{"compound": "SrCa3N4H2", "space_group": "P1, triclinic", "method": "PET-OMat-S (machine-learned potential)", "speed of sound (shear waves, polycrystal) [km/s]": 3.161, "θ_D from elastic constants [K]": 417.4}